Calculations on LiMg6InO8 (P4/mmm) with PET-OMat-S+D3(BJ) (machine-learned potential) (remark: without LO-TO splitting) yield a maximum zone-center phonon frequency (no LO-TO splitting) of 663 cm^-1.

With DFT (PBEsol), we obtain for trigonal LaSn2Ge2 (P-3m1, no. 164) a density of states N(E) averaged over approximately E_F ± 0.2 eV of 0.573 states/eV per atom, a Drude ħω_p (rms average over x, y and z) of 5.012 eV, an intraband plasma energy for polarisation parallel to the basal plane of 5.272 eV, an ω_p ∥ c of 4.447 eV, a ρ_0λ averaged over transport directions of 13.13 10⁻¹⁶ Ω m² and an in-plane ρ_0 × λ (⊥ c) of 11.67 10⁻¹⁶ Ω m².

Calculations on a 2D slab of Al2SeS with DFT-LDA yield an electron affinity (EA) of 4.1 eV.

Calculations on tetragonal W4BTe (I-4m2, no. 119) with DFT (PBEsol) yield a density of states N(E) averaged over approximately E_F ± 0.2 eV of 1.075 states/eV per atom.

With DFT (PBEsol), we obtain for InGaScAlO6 (Cm) (-0.75% biaxial strain in the (001) plane) (remark: doubtful) a hole effective mass m_h* harmonically averaged over directions of 4.591 m_0.

With r2SCAN meta-GGA, we obtain for tetragonal SrCaZr2O6 (I-42m, no. 121) a hole effective mass m_h* harmonically averaged over directions of 1.067 m_0.

With r2SCAN meta-GGA, we obtain for GaAlBN3 (P3m1) (at 9 GPa) a calculated min. direct gap of 4.066 eV.

Calculations on a 2D slab of WSSe with DFT (PBE) yield a formation energy per atom of -0.4 eV/atom.